Computed values

rev-vdW-DF2 run on Ni(CH3CH(CH3)NCHCHNC(CH3)CH3)(iPr-dad) adsorbed on Ni/Si-terminated NiSi(010) (axes b < a < c), iPr-dad: 1,4-diisopropyl-1,4-diazabutadiene (remark: some starts fell apart, so it may be short-lived) finished: shortest adsorbate-to-substrate Ni–Si bond distance = 2.28 Å, shortest bond between an Ni atom of the adsorbate and an Ni atom of the surface = 2.57 Å, shortest adsorbate-to-substrate C–Ni bond distance = 2.14 Å, shortest adsorbate-to-substrate C–Si bond distance = 1.98 Å, shortest adsorbate-to-substrate N–Si bond distance = 1.82 Å, shortest adsorbate-to-substrate N–Ni bond distance = 2.01 Å